Simulation summary

N on the O sublattice at the (101) twin boundary of monoclinic HfO2, charge -1e, solute coverage 1/0.82 nm⁻² | r²SCAN (remark: not checked against measurements; no finite-size charge correction) | segregation energy from a substitutional site in bulk HfO2 (negative if bound) (most stable site) -0.20 eV